When gaseous NiCl(OH) (name: chloro(hydroxo)nickel) is calculated with binary-encounter-Bethe (BEB) theory on G0W0 levels//ωB97X-D3(BJ) (remark: not checked against measurements), the maximum total EI cross section is 8.37 Å² and the peak position of the electron-impact ionization cross section is 96 eV.